Calculated properties

Q: What does LDA+U give for MnFeF4 (Cmmm)?
A: The magnetic moment is 0.17 μB/atom.

Q: What does HSEsol give for Pb3SSe2 (C2/m)?
A: The calculated band gap is 0.72 eV.

Q: What does r2SCAN+D3(BJ) give for ordered Sb₂Se₀.₅Te₂.₅ (P1)?
A: The formation energy is -0.15 eV/atom.

Task: estimate the LDA result for Ge₃C (P3m1).
Answer: formation energy 0.59 eV/atom

Task: estimate the PBE result for Ga₃BP₃Sb (Pmm2).
Answer: volume 20.4 Å³/atom

Q: What does r2SCAN give for CdZnSeTe (R3m) (-1.2% biaxial strain in the (10-10) plane)?
A: The volume is 28.4 Å³/atom.

Q: What does rigid-ion Morse (force field) give for ZrTiO4 (I-4m2) (-2% biaxial strain in the (001) plane)?
A: The volume is 12.7 Å³/atom.

Q: What does PBEsol give for Mg2SSe (P3m1)?
A: The calculated band gap is 2.70 eV.

In the lab, InP (F-43m) shows a bulk modulus of 72.7 GPa.
Q: What does CHGNet 0.3.0 (machine-learned potential) give for wurtzite indium monophosphide?
A: The bulk modulus is 40 GPa.

Task: estimate the PBEsol result for MnCoF4 (Cmmm).
Answer: volume 12.0 Å³/atom

As measured, unstrained Ge2As2Te5 (trigonal, P-3m1) has a = 4.084, c = 17.01 Å and a density of 6.3 g/cm³ (X-ray density).
Task: estimate the rVV10 result for Ge₂As₂Te₅ (P3̄m1) (+1.2% biaxial strain in the (0001) plane).
Answer: lattice constant a 4.275 Å, lattice constant c 16.71 Å, density 5.859 g/cm³, mean distance to the nearest neighbour 2.975 Å, shortest distance from Te to its first shell of neighbours 2.906 Å and longest distance from Te to its first shell of neighbours 3.104 Å

Q: What does PBE give for Ru₃Rh (P6̄m2) (-1.5% biaxial strain in the (0001) plane) (remark: without LO-TO splitting)?
A: The highest zone-center phonon is 254 cm-1.